{"formula": "bixbyite indium(III) oxide", "case": "Zn substituting for In paired with a F interstitial (Zn(In)–F(i)), charge -1, spin 1/2, on the In site with 6 O at a mean 2.18 Å, about C1 symmetry, nucleus: In with 6 O at 2.13 to 2.27 Å, 2.27 Å from the atom with the most spin", "xc": "HSE06", "remark": "the isotropic part lacks core polarization", "¹¹⁵In hyperfine A-tensor eigenvalue with the smallest absolute value [MHz]": -68.1, "principal ¹¹⁵In hyperfine coupling constant of intermediate magnitude [MHz]": -68.9, "¹¹⁵In hyperfine A-tensor eigenvalue with the largest absolute value [MHz]": -75.7}